Crystal; Space group; System; Functional; Remark; Energy of formation [eV]
double perovskite strontium gallium tantalate; Fm-3m, cubic; neutral V(Sr) defect, 40-atom host supercell, chemical potentials taken from the elemental phases; MS-PBEl; doubtful: it includes the strain energy of another functional's geometry; 8.56